1. HfN (P-62m): DFT-HSE06 ΔHf -1.5 eV per atom; vs lab value: HfN (Fm-3m): formation enthalpy = -373.6 kJ/mol, or -1.936 eV/atom (298.15 K)
2. ZrCo3Si2 (P6/mmm): BEEF-vdW ΔHf -0.6 eV per atom
3. RbK2LaBr6 (R3): optB88-vdW ΔHf -2.2 eV per atom
4. Ti4MoWAl6 (C2/m): DFT-HSE06 ΔHf -0.3 eV per atom
5. Al4SiO8 (C2/m): DFT-r2SCAN ΔHf -3.2 eV per atom
6. ZrCu2Sn (P6_3/mmc): DFT-r2SCAN ΔHf -0.3 eV per atom
7. I4BrCl (C2): rVV10 ΔHf -0.5 eV per atom
8. Au2GeSb (R-3m): optB88-vdW (remark: doubtful: it includes the strain energy of another functional's geometry) ΔHf 0.0 eV per atom
9. BiOF (P3m1): rVV10 ΔHf -1.7 eV per atom
10. Cd3ZnSe4 (Amm2): PET-OMat-S (machine-learned potential) ΔHf -0.6 eV per atom
11. Mg5S2Se2Te (R3m): DFT-PBEsol ΔHf -1.2 eV per atom
12. InAl3P2Sb2 (C2): PBEsol+D3(BJ) (remark: doubtful: it includes the strain energy of another functional's geometry) ΔHf -0.2 eV per atom
13. LaPd5Sn2 (I4/mmm): GAM ΔHf -0.6 eV per atom
14. LaY3O4Br2I2 (I4mm): DFT (LDA) ΔHf -3.3 eV per atom
15. MgPb4S5 (R3m): DFT-r2SCAN ΔHf -0.7 eV per atom
16. Mg2PtPd (P4/mmm): SCAN ΔHf -0.9 eV per atom
17. PdNiCuAl (I-4m2): DFT-HSE06 ΔHf -0.6 eV per atom
18. Sc2NbSi2 (P4/mbm): SevenNet-l3i5 (machine-learned potential) ΔHf -0.7 eV per atom
19. MgTaPt2 (P4/mmm): DFT-r2SCAN ΔHf -0.8 eV per atom
20. Pd5In (P4/mmm): PET-OMAD-S (machine-learned potential) ΔHf -0.2 eV per atom
21. Ti2SiGe (Cmmm): DFT-PBEsol ΔHf -0.6 eV per atom
22. In3PAs2 (I-4m2): DFT-PBEsol ΔHf -0.2 eV per atom
23. YScSi2 (Amm2): DFT-HSE06 ΔHf -0.9 eV per atom
24. Ti2ZnAl3 (Cmmm): DFT (LDA) ΔHf -0.4 eV per atom